compound  symmetry  system  method  remark  result
tetragonal SrTiO3  I4/mcm  Ru on Ti's site, charge 0, spin 1, about C1 symmetry, nucleus: O with 1 Ru at 1.90 Å, 1 Ti at 2.07 Å and 3 Sr at 2.65 to 2.77 Å, 1.9 Å from the atom with the most spin  hybrid DFT (HSE06)  some of the distortion may be the host's own  isotropic hyperfine parameter a for ¹⁷O -6.57 MHz; axial component of the ¹⁷O hyperfine tensor, (A∥ − A_iso)/2 8.20 MHz; nuclear quadrupole coupling constant of ¹⁷O -3.56 MHz; η 0.03; integrated spin magnetization in the atom's Voronoi volume 0.196 electrons; s-projected spin magnetization within the atom's PAW sphere 0.003 electrons
Si₀.₅Ge₀.₅(100) surface with OH bound to the Si atom and H to the Ge atom of each dimer, on alternating sides of the row  -  N atom (in C8H25HfN4; bonded to 2 C and Hf; one of 3 alike) of reacted Hf(NMe2)4 (turned into C8H25HfN4 (with H from the slab, on O)), coverage = 0.82/nm2  r²SCAN ΔSCF on r²SCAN+rVV10 geometries  not checked against measurements; one random arrangement of the alloy; other products may be lower  N 1s BE shift from N attached to 2 C and one Hf in TDMAHf vapor -0.86 eV; initial-state contribution to the N 1s core-level shift relative to N bonded to 2 C and Hf in gas-phase Hf(NMe2)4 0.18 eV; ΔBE_final-state(N 1s) vs. N bonded to 2 C and Hf in Hf(NMe2)4(g) -1.04 eV
GaAs  #216  O interstitial at the Ga-core 90° Shockley partial dislocation, Burgers vector 1/6⟨112⟩, line along ⟨110⟩, glide plane (111), core structure: glide set, with the double-period reconstruction, one defect per 16.0 Å of line  DFT (r2SCAN)  -  nearest-neighbour distance of O in the bulk, charge state 0 1.75 Å; Löwdin partial charge of O in the bulk for the 0 charge state -0.73 e; bulk defect relaxation volume (q = 0) 13.2 Å³
amorphous ternary oxide containing gallium and zinc in a mole ratio of 5 to 1  -  Ga atom (with a share of the trapped electrons; neighbours O at 1.95, 1.97, 2.09 and 2.24 Å; nearest metal Zn at 2.34 Å; 3.68 Å from the defect) at interstitial H (charge -1; as a hydroxyl; nearest metals Zn at 2.5 Å, Ga at 2.5 Å, Zn at 2.6 Å, Ga at 2.8 Å and Ga at 3.0 Å)  DFT (r2SCAN)  not checked against measurements; a learned potential made the glass; metals trap two of the electrons; without the cell's charged background, about 0.2 eV higher per unit of positive charge; with the core hole its sign may differ  ΔEB(Ga 1s, initial state) with respect to the pristine-film Ga average -0.60 eV; defect-induced initial-state shift in the Ga 1s binding energy of the same atom -0.91 eV
amorphous In-Ga-Zn oxide (In:Ga:Zn = 2:1:3)  -  Zn atom (bonded to 4 O at 1.93 to 2.07 Å), defect-free, quenched sample 3  r²SCAN with semicore states  such values missed their lab check; a learned potential made the glass  ⁶⁷Zn NMR quadrupolar coupling parameter C_Q 13.7 MHz
Al₂O₃ film on a cation-terminated (001) In₀.₅Ga₀.₅As substrate  -  O atom (bonded to 3 Al at 1.76 to 1.84 Å; 3.4 Å from the defect's centre; 2.3 Å into the amorphous Al2O3 from the interface) at a Ga dangling bond (backed by two As and one O) with added F (charge 0; 0.1 Å into the In0.5Ga0.5As from the interface) in a stack  hybrid DFT (HSE06)  one small model of the interface; the alloy is an ordered stand-in  O IAO charge (ground state) -0.91 e
single Os_ad on Si(111) with all top-layer Si atoms singly Cl-terminated  -  -  HSE06+D3(BJ)//r²SCAN+rVV10  the same calculation in r2SCAN+rVV10 missed its lab check on metal adatoms; the adatom is metastable, as it's lower once it enters or rearranges the surface; it lies within the top layers, so is no ordinary adatom; the program warned about an electronic state; may depend on the cell and k-mesh  ΔE_ads from the free atom (negative = exothermic) -4.533 eV
non-crystalline AlOF  -  ligand transfer F* + Zn(C2H5)2 → C2H5* + ZnF(C2H5), which hands C2H5 to a top Al atom (originally bonded to 4 F and 2 O), surface unit cell of 1.39 nm²  ωB97M-V//r²SCAN+rVV10  r2SCAN+rVV10 missed its lab check on barriers; a more strongly bound state lies off this path; one site of one small amorphous model; the ligand ends on another atom; the starting site has a lower form  overall barrier height with desorption, max(Ej − Ei) for state j after state i 1.92 eV
GaN  -  Nᵢ-Sc_Ga, charge 0, spin 1/2, about C1 symmetry, nucleus: Sc with 5 N at 2.01 to 2.16 Å, part of the defect, 2.01 Å from the atom with the most spin  hybrid DFT (HSE06)  not checked against measurements  nuclear quadrupole coupling constant of ⁴⁵Sc 23.1 MHz; η 0.78
H-decorated As vacancy near the interface of In₀.₅Ga₀.₅As grown pseudomorphically on InP(001)  -  In₀.₅Ga₀.₅As side of interface 1, d = 0.8 Å  hybrid DFT (HSE06)  one site in one model  net spin moment of the cell at charge 0 0.00 Bohr magnetons; shortest bond length of the H atom, to Ga, charge state 0 1.574 Å; net atomic charge on the H atom from IAO population analysis, charge state 0 -0.13 e
CuAu-type InGaAs₂  -  vanadium incorporated on the Ga sublattice, ordered phase of the alloy, minimum-energy defect configuration at each q  hybrid DFT (HSE06)  not checked against measurements  algebraically smallest eigenvalue of Pij, the elastic dipole tensor, in the 0 charge state (positive if the crystal expands) -0.3 eV; P2 (q = 0), elastic dipole tensor eigenvalue with P1 ≤ P2 ≤ P3 (positive for expansion) 0.9 eV; maximum eigenvalue of the elastic dipole tensor Pij for q = 0 (positive = expansive) 0.9 eV
WOF₄(a) → WOF₃(a) + F(a) on Si-terminated t-WSi₂(112) predosed to a coverage of 7.2 H atoms/nm²  -  1.24 nm² surface supercell  RPBE//rev-vdW-DF2  the barrier may be too high, as the path starts above the reactants' lowest state; the layer rearranges into a higher form than its reference, and a lower one may exist  transition-state energy relative to the adsorbed reactant 0.90 eV